First-principles data

formula & space group & case & functional & result \\
\hline
AlAs & F-43m, no. 216 & primary knock-on arsenic atom, primary knock-on atom with 4 bonds to Al, initial kinetic energy 17.2 eV, directed along [0.75 0.4 1], 54° from head-on with a bonded neighbor, aimed 1.4 Å wide of the As atom 3.8 Å ahead, one 144-atom simulation at 0 K & r2SCAN molecular dynamics & PKA displacement at t = 674.3 fs 5.10 Å \\
AlF3 & - & primary knock-on aluminum atom, α-AlF3, 6 F neighbours, 176-atom supercell at 0 K, PKA direction [0.3 0.7 -1 0.59], 9° from the closest bond direction, impact parameter 0.3 Å with the F atom 1.8 Å ahead, single trajectory at E_PKA = 67.5 eV & r2SCAN molecular dynamics & PKA displacement at t = 406.86 fs 0.14 Å; PKA displacement at t = 609.67 fs 0.20 Å \\
AlSb & F-43m, no. 216 & primary knock-on antimony atom, PKA bonded to 4 Al, 144-atom supercell, T = 0 K, recoil about 3° off [100] and 52° from the direction to a bonded neighbor, impact parameter 2.0 Å with the Al atom 4.7 Å ahead, single trajectory at a PKA energy of 13.1 eV & r2SCAN molecular dynamics & PKA displacement at t = 76.56 fs 2.68 Å; PKA displacement at t = 114.23 fs 3.48 Å; PKA displacement at t = 172.66 fs 3.98 Å; PKA displacement at t = 255.45 fs 4.27 Å; PKA displacement at t = 382.06 fs 4.62 Å; PKA displacement at t = 576.85 fs 4.90 Å \\
GaN & P6_3mc, no. 186 & primary knock-on nitrogen atom, B4 (wurtzite) structure, knock-on atom with 4 bonds to Ga, 192-atom box at 0 K, knock-on direction [-0.37 1 -0.63 0.32], 20° from aiming at a first neighbour, Ga atom at forward distance 1.8 Å and lateral offset 0.7 Å, one simulation with 29.7 eV initial kinetic energy & r2SCAN molecular dynamics & PKA displacement at t = 26.46 fs 2.70 Å; PKA displacement at t = 38.42 fs 3.16 Å; PKA displacement at t = 58.59 fs 2.94 Å; PKA displacement at t = 88.31 fs 2.47 Å; PKA displacement at t = 132.05 fs 3.28 Å; PKA displacement at t = 195.97 fs 3.37 Å \\